Simulation summary

compound & space group & system & method & remark & result & lab value \\
\hline
perovskite-type YRh$_3$B & Pm-3m & - & DFT (PBE) & - & electronic DOS in a window of about ±0.2 eV centered on the Fermi energy 0.720 states/eV per atom; Drude plasma energy ħω_p averaged over directions 3.708 eV; orientationally averaged ρλ figure of merit 11.97 10⁻¹⁶ Ω m² & - \\
In3Al2P4Sb & Cm & - & DFT (r2SCAN) & - & wavenumber of the lowest-lying optical phonon at the Brillouin zone centre (negative if imaginary) 59.22 cm-1 & - \\
ScV2N2I & P-6m2 & - & DFT (PBE) & - & electronic DOS in a window of about ±0.2 eV centered on the Fermi energy 0.766 states/eV per atom; spin polarization P close to the Fermi level -2.26 %; largest on-site spin moment 0.362 Bohr magnetons & - \\
PtP2 & Pa-3 & on the lattice of PtAs2 & DFT (PBEsol) & - & hole eff. mass (directional harmonic avg.) 0.208 m_e; isotropic shear modulus μ (Hill approximation) 90.11 GPa; Young's modulus (Voigt–Reuss–Hill average) 199.4 GPa; C11 238.8 GPa; C12 7.38 GPa & - \\
Ge$_7$Si$_5$ & R3 & - & DFT (PBEsol) & doubtful: the gap is so narrow that the bands may be inverted & hole eff. mass (directional harmonic avg.) 0.147 m_e & - \\
Si$_2$C$_3$ & I-4m2 & ε_[001] = -1.2%, uniaxial & CHGNet 0.3.0 (machine-learned potential) & - & strain-induced change in total energy 0.800 meV atom⁻¹; uniaxial stress (tension positive) -2.137 GPa & - \\
NiAlF$_5$ & Immm & - & MACE-MPA-0 (machine-learned potential) & - & V/N 11.7 A^3/atom & - \\
TaVO$_5$ & Pm & at p = 15 GPa & DFT (PBE) & - & lattice parameter a 3.681 Å; length of lattice vector b 3.524 Å; unit cell dimension c 6.012 Å; calculated density 6.642 g/cm3; mean nearest-neighbor separation 1.817 Å; minimum first-shell coordination distance d$_{min}$ of V 1.684 Å & - \\
AgInBi$_2$ & Immm & - & SCAN & - & electronic DOS in a window of about ±0.2 eV centered on the Fermi energy 0.480 states/eV per atom; average electron speed at the Fermi level 8.833 10⁵ m/s & - \\
Cs2PtCl3I3 & R3m & - & DFT (PBEsol) & - & calculated lowest direct bandgap 1.100 eV & - \\
FeZnAsCl & Cm & -1.2% (001) biaxial strain & DFT (LDA) & - & magnetization M 0.00 Bohr magnetons per atom & - \\
Ti2BSn & P63/mmc & - & DFT (PBEsol) & - & electronic DOS in a window of about ±0.2 eV centered on the Fermi energy 0.353 states/eV per atom & - \\
In$_2$BSbAs$_2$ & Imm2 & (001)-plane biaxial strain: -2.25%, cell clamped out of plane & DFT (PBEsol) & - & mean nearest-neighbor separation 2.275 Å; minimum first-shell coordination distance d$_{min}$ of B 2.051 Å; maximum first-shell bond length around boron 2.051 Å & - \\
Ca$_2$Ti$_2$MnO$_8$ & C2/m & -1% (001) biaxial strain & PET-OMat-S (machine-learned potential) & - & wavenumber of the lowest-lying optical phonon at the Brillouin zone centre (negative if imaginary) 99.40 cm-1 & - \\
NbCoCu & Imma & +1.6% (001) biaxial strain & DFT (PBEsol) & - & maximum first-shell bond length around copper 2.384 Å; ε$_⊥$ (normal to the (001) plane) -1.659 % & - \\
Ca$_2$PbSnF$_8$ & P4mm & - & PET-MAD-S 1.6+D3(BJ) (machine-learned potential) & without LO-TO splitting & ω$_{max}$(Γ) 500 cm-1 & - \\
HfZrMo$_4$N$_6$ & P3m1 & -0.8% (0001) biaxial strain & DFT (PBE) & - & electronic DOS in a window of about ±0.4 eV centered on the Fermi energy 0.382 states/eV per atom; strain-induced change in total energy 2.596 meV atom⁻¹; ⟨σ$_∥$⟩ (tension positive) -4.616 GPa & - \\
Fe$_{13}$Co$_3$ & P4/mmm & - & DFT (r2SCAN) & - & electronic DOS in a window of about ±0.4 eV centered on the Fermi energy 0.496 states/eV per atom; spin polarization P close to the Fermi level -46.83 %; largest on-site spin moment 2.775 Bohr magnetons & - \\
CsPbICl$_2$ & P4/mmm & - & DFT (r2SCAN) & - & formation energy from the elements -1.59 eV atom⁻¹ & - \\
BaSrTi$_2$O$_6$ & Imm2 & ε_[100] = +2.4%, uniaxial & DFT (PBEsol) & - & strain-induced change in total energy 4.898 meV atom⁻¹; uniaxial stress (tension positive) 5.285 GPa & - \\
PbSrHfTiO$_6$ & F-43m & - & PBEsol+U & - & V/N 13.0 A^3/atom & - \\
NaScRu$_2$O$_6$ & I-42m & - & DFT (PBEsol) & - & calculated density 5.590 g/cm3; mean nearest-neighbor separation 2.002 Å; lattice parameter a 5.424 Å; unit cell dimension c 7.392 Å; Na-site bond length averaged over the 20 nearest neighbours 2.946 Å & - \\
HfTaN$_2$ & P-6m2 & - & PET-OMat-S (machine-learned potential) & - & formation energy from the elements -1.34 eV atom⁻¹ & - \\
willemite-II Si$_3$N$_4$ & I-43d & at p = 2 GPa & MS2 & - & calculated lowest direct bandgap 4.711 eV & Si3N4 (c (cubic), Fd-3m) at ambient pressure: band gap = 4.8 eV \\